Calculations on Si_i in beta-trisilicon tetranitride [#176] (charge +3, spin 1/2, about Cs symmetry, nucleus: N with 4 Si at 1.77 to 1.93 Å, 1.93 Å from the atom with the most spin, mean of 2 alike) with r²SCAN on HSE06 geometries yield an e²Qq/h (¹⁴N) of 0.73 MHz and an atomic spin population (Voronoi partitioning) of 0.022 electrons. With r²SCAN on HSE06 geometries, we obtain for Cu_Ga in wurtzite gallium mononitride (charge +1, spin 3/2, about C3v symmetry, nucleus: N with 1 Cu at 1.96 Å and 3 Ga at 1.97 Å, 1.96 Å from the atom with the most spin) an e²Qq/h (¹⁴N) of 1.23 MHz and an atomic spin population (Voronoi partitioning) of 0.367 electrons. Calculations on Cu on Si's site in Si2N2O [Cmc21] (charge +1, spin 2, about C1 symmetry, nucleus: N with 2 Si at 1.74 to 1.75 Å and 1 Cu at 1.88 Å, 1.88 Å from the atom with the most spin) with r²SCAN on HSE06 geometries yield an e²Qq/h (¹⁴N) of 2.21 MHz and an atomic spin population (Voronoi partitioning) of 0.631 electrons. With r²SCAN on HSE06 geometries, we obtain for V_N-O_N in wurtzite aluminium nitride [#186] (charge -1, spin 1/2, about Cs symmetry, nucleus: N with 4 Al at 1.86 to 1.91 Å, 3.46 Å from the atom with the most spin, mean of 2 alike) an e²Qq/h (¹⁴N) of 0.21 MHz and an atomic spin population (Voronoi partitioning) of 0.057 electrons. Calculations on N_O-C_O in corundum (aluminum(III) oxide) (charge 0, spin 1/2, about C1 symmetry, nucleus: N with 1 C at 1.54 Å and 3 Al at 1.84 to 1.95 Å, part of the defect, 1.54 Å from the atom with the most spin) with r²SCAN on HSE06 geometries yield an e²Qq/h (¹⁴N) of 4.26 MHz and an atomic spin population (Voronoi partitioning) of 0.079 electrons. With r²SCAN on HSE06 geometries, we obtain for V_La-N_O in A-type lanthanum sesquioxide (charge +1, spin 1/2, on the O site with 4 La at a mean 2.39 Å, about C1 symmetry, nucleus: N with 2 O at 1.36 to 1.37 Å and 3 La at 2.96 to 3.26 Å, part of the defect and with the most spin) an e²Qq/h (¹⁴N) of 4.92 MHz and an atomic spin population (Voronoi partitioning) of 0.642 electrons. With r²SCAN on HSE06 geometries, we obtain for interstitial N in C [Fd-3m] (charge 0, spin 1/2, about C2v symmetry, nucleus: N with 3 C at 1.27 to 1.38 Å, part of the defect, 1.27 Å from the atom with the most spin) an e²Qq/h (¹⁴N) of -7.26 MHz and an atomic spin population (Voronoi partitioning) of 0.006 electrons. Calculations on V_O-N_O in indium gallium zinc oxide [#10] (Ga and Zn ordered in rows, charge 0, spin 1/2, on the O site with 2 Ga and 2 Zn at a mean 1.99 Å and the O site with 2 Ga and 2 Zn at a mean 2.03 Å, about C1 symmetry, nucleus: N with 2 Ga at 1.86 to 1.92 Å and 2 Zn at 1.98 to 2.00 Å, part of the defect, 3.77 Å from the atom with the most spin) with r²SCAN on HSE06 geometries (remark: this charge is never the stable one) yield an e²Qq/h (¹⁴N) of 1.07 MHz and an atomic spin population (Voronoi partitioning) of 0.061 electrons. Calculations on N_i-Sb_Si in diamond cubic elemental silicon (charge +1, spin 1/2, about Cs symmetry, nucleus: N with 3 Si at 1.73 to 1.77 Å, part of the defect, 1.73 Å from the atom with the most spin) with PBEsol on HSE06 geometries (remark: sensitive to the k-mesh) yield an e²Qq/h (¹⁴N) of -2.27 MHz and an atomic spin population (Voronoi partitioning) of 0.013 electrons. Calculations on N_O-N_O in bixbyite diindium trioxide (charge +1, spin 1/2, about C2 symmetry, nucleus: N with 1 N at 1.40 Å and 3 In at 2.22 to 2.30 Å, part of the defect and with the most spin, mean of 2 alike) with r²SCAN on HSE06 geometries yield an e²Qq/h (¹⁴N) of -3.87 MHz and an atomic spin population (Voronoi partitioning) of 0.436 electrons.